Calculated properties

## free-standing (-111) slab of monoclinic (P21/c) HfO2 with 6 cation layers, Hf-site Sc doping at mid-thickness, 2 Sc and 1 vacant O site per 44 Å² of film, uncapped
r²SCAN on r²SCAN+rVV10 geometries results
remark: not checked against measurements
solution energy (taking up bixbyite Sc2O3 and giving off monoclinic HfO2): 0.767 eV per Sc
absolute value of the change in the vacuum potential jump on dopant incorporation: 0.13 eV